| Crystal | Space group | Case | Method | Remark | Result |
|---|---|---|---|---|---|
| monoclinic ordered In0.6Al0.4As0.2Sb0.8(100) surface | C2, monoclinic | slab thickness = 9.9 Å | HSE06 | - | calculated smallest direct gap 1.328 eV |
| trigonal barium hydride nitride(11-20) surface | P-3m1, trigonal | slab thickness = 5.8 Å | MS1 | - | surface energy 0.55 J m-2 |
| TaSn2 | I4/mcm | (101) surface, 8.6 Å film | optB88-vdW | - | electronic DOS in a window of about ±0.2 eV centered on the Fermi energy 0.529 states/eV per atom |
| HfPdNiAl | P-6m2 | - | HSE06 | - | electronic DOS in a window of about ±0.2 eV centered on the Fermi energy 0.452 states/eV per atom |
| monoclinic Hf4Ti2Al3C3 | C2/c, monoclinic | boron on the carbon site (B_C) (site 2 of 2), 1 in every 6 substituted | r2SCAN | - | electronic DOS in a window of about ±0.4 eV centered on the Fermi energy 0.373 states/eV per atom |
| tetragonal SrCaSO | I41md, tetragonal | - | LDA | doubtful: it includes the strain energy of another functional's geometry | heat of formation -2.57 eV/atom |
| tetragonal RbNbAsO5Cl(100) surface | P4/nmm, tetragonal | slab thickness = 6.7 Å | HSE03 | - | calculated energy gap 4.89 eV |
| hexagonal Hf3N | P6322, hexagonal | neutral nitrogen-site vacancy (V_N), periodic cell with 24 atoms | HSE06 | - | electronic DOS in a window of about ±0.4 eV centered on the Fermi energy 0.375 states/eV per atom |
| cubic elemental selenium(111) surface | Pm-3m, cubic | slab thickness = 6.4 Å | PBEsol | - | electronic DOS in a window of about ±0.2 eV centered on the Fermi energy 0.665 states/eV per atom |
| tetragonal ordered Ta8CuAuAl0.5Ga1.5 | I422, tetragonal | - | PET-MAD-S 1.6 (machine-learned potential) | - | heat of formation -0.14 eV/atom |
| monoclinic ordered Ba0.125Ca0.875Pb2 | Pm, monoclinic | - | PET-MAD-S 1.6 (machine-learned potential) | - | heat of formation -0.45 eV/atom |
| orthorhombic YZn2Ge2(110) surface | Cmcm, orthorhombic | slab thickness = 7.8 Å | r²SCAN+SOC | - | surface energy 1.14 J m-2 |